DFT results

* SrPd2Ge2 [I4/mmm], (100) surface, 6.5 Å film: optB88-vdW (remark: doubtful: it includes the strain energy of another functional's geometry) surface energy per unit area 1.01 J/m^2
* orthorhombic Ge2Mo(001) surface, film 4.3 angstroms in thickness: DFT (PBE) (remark: doubtful: it includes the strain energy of another functional's geometry) surface energy per unit area 2.15 J/m^2
* CoPt(11-20) surface [No. 166], film 6.6 angstroms in thickness: DFT-LDA surface energy per unit area 2.62 J/m^2
* O5Ta2(010) surface [No. 65], film 19.5 angstroms in thickness: PW91 (remark: doubtful: it includes the strain energy of another functional's geometry) surface energy per unit area 0.54 J/m^2